Q: What does HSE06 give for the (110) surface of Cd2SPo (space group I-42d) (4.4 Å film)?
A: The mean distance to the nearest neighbour is 2.574 Å, the distance between the film's outermost nuclei is 3.286 Å and the shortest distance between two atoms is 2.476 Å.

Task: estimate the vdW-DF-cx result for Cr_Al^0 in Al1 Cr1 S4 Zn1 (space group #74) (supercell size: 28 atoms, reference: pure elements) (remark: doubtful: it includes the strain energy of another functional's geometry).
Answer: defect formation energy 1.10 eV

Task: estimate the LDA result for the (100) face of Ag2 Ge1 Mg1 Se4 (space group #82) (film thickness 11.9 Å) (remark: doubtful: it includes the strain energy of another functional's geometry).
Answer: surface energy 0.66 J/m²

Q: What does optB88-vdW give for the (110) face of Mn1 Ta1 Ti2 (space group #123) (film thickness 16.8 Å)?
A: The calculated band gap is 0.00 eV.